Simulation summary

According to r2SCAN+rVV10 with HSE06 band edges, Fm-3m DyH2(111) on P63/mmc MoTe2(0001) (remark: this method failed a lab check: a barrier's change between two metals on one substrate; 4f levels left out) has an electron barrier height of 0.26 eV and a hole barrier height of 0.94 eV.

At the DFT (r2SCAN) level, Sn in place of Ge at the interface of TiGe2(010) on Ge(001) (1.24×10¹⁴ per cm²) (remark: the Fermi level reaches a band edge; an idealized interface; this method failed its lab check) shows an electron injection barrier at the contact of 0.34 eV and a Schottky barrier height for holes of 0.01 eV.

At the r2SCAN+rVV10 with HSE06 band edges level, Mg₃Sb₂(0001) contacted by Pd₇Se₂(001) (remark: this method failed a lab check: a barrier's change between two metals on one substrate) shows an electron barrier height of 0.45 eV and a hole barrier height of 0.07 eV.

According to r2SCAN+rVV10 with HSE06 band edges, the interface between Rh(001) and Bi₂O₃(010) has an electron barrier height of 1.44 eV.

According to r2SCAN with HSE06 band edges, an YIr contact on β-Ga₂O₃(001) (remark: this method failed its lab check) has an electron barrier height of 0.01 eV and a hole barrier height of 4.18 eV.

At the r2SCAN with HSE06 band edges level, a ZrNi₂Ga contact on Ge(001) (remark: this method failed its lab check) shows an electron barrier height of 0.42 eV and a hole barrier height of 0.24 eV.

According to r2SCAN+rVV10 with HSE06 band edges, As₂SO₆(001) contacted by Sn(100) (remark: this method failed a lab check: a barrier's change between two metals on one substrate) has an electron barrier height of 2.04 eV and a hole barrier height of 3.68 eV.

According to r2SCAN+rVV10 with HSE06 band edges, KNdS₂(101̄4) contacted by ThTe(100) (remark: this method failed a lab check: a barrier's change between two metals on one substrate; 4f levels left out) has an electron barrier height of 0.23 eV and a hole barrier height of 2.84 eV.